Calculated properties

Crystal	System	Theory	Remark	new silicon–fluorine bond length in the product [angstrom]
Si(100)-(2×1), with one F on each dimer atom	etch step (*Ge)(*Si)(*SiF)SiF + F(g) → Si-F-Si, with the radical bridging the two atoms whose bond has parted (F• breaking the Si-Si dimer bond; Ge in place of one of the site's Si neighbours), 1.18 nm² cell	r2SCAN+rVV10	its electronic state is in doubt	1.81